| formula | theory | drive-in [nm] | sheet resistance [Ω/sq] | slope at the junction [nm/decade] | active dopant at the surface [10¹⁹ cm⁻³] |
|---|---|---|---|---|---|
| 20 nm Si with [As] = 1×10²⁰ cm⁻³ on a background of [B] = 1×10¹⁸ cm⁻³ (anneal: 1000 °C, 2 s) | VASP (LDA) | 2.85 | 569 | 0.588 | 8.39 |
| 40 nm P-doped Si layer (1×10²¹ cm⁻³) on a substrate doped with B (1×10¹⁸ cm⁻³) after annealing at 1120 °C for 0.0012 s | VASP (r2SCAN) with the Fermi model | 2.41 | 146 | 0.331 | 23.0 |